First-principles data

Th<sub>3</sub>CdN in Pm-3m
functional: DFT (r2SCAN)
magnetic moment per atom: 0.00 μ_B/atom

CaMg2Au in Pnma
functional: DFT (r2SCAN)
magnetic moment per atom: 0.00 μ_B/atom

ordered Hf<sub>0.5</sub>Ti<sub>0.5</sub>Cl<sub>2</sub> in Cm
functional: r2SCAN+D4
density ρ: 5.00 g/cm^3
energy above the lowest-energy combination of other phases: 22 meV per atom

AuAlSiSe<sub>4</sub> in I-4
functional: DFT (r2SCAN)
density ρ: 5.40 g/cm^3
energy above the lowest-energy combination of other phases: 71 meV per atom
cohesive energy (E<sub>coh</sub>): 3.66 eV per atom